orthorhombic Bi<sub>2</sub>GeO<sub>5</sub> (Cmc2<sub>1</sub>) / r2SCAN meta-GGA / heat capacity per unit mass at constant volume and 298 K: 0.279 kJ/(kg K)
tetragonal GeSi<sub>2</sub>As<sub>4</sub> (I-42m) / r2SCAN meta-GGA / heat capacity per unit mass at constant volume and 298 K: 0.367 kJ/(kg K)
monoclinic NiBF<sub>5</sub> (C2/c) / r2SCAN+U / heat capacity per unit mass at constant volume and 298 K: 0.759 kJ/(kg K)
GaP / r2SCAN meta-GGA / heat capacity per unit mass at constant volume and 298 K: 0.430 kJ/(kg K)
Y2Se2S (Cmcm) / r2SCAN meta-GGA / heat capacity per unit mass at constant volume and 298 K: 0.321 kJ/(kg K)
HfNBr (Pmmn) / r2SCAN+rVV10 / heat capacity per unit mass at constant volume and 298 K: 0.227 kJ/(kg K)
monoclinic Co<sub>3</sub>BaO<sub>6</sub> (C2/m) / r2SCAN+U / heat capacity per unit mass at constant volume and 298 K: 0.429 kJ/(kg K)
cubic MnCo<sub>2</sub>Se<sub>4</sub> (Fd-3m) / r2SCAN meta-GGA / heat capacity per unit mass at constant volume and 298 K: 0.330 kJ/(kg K)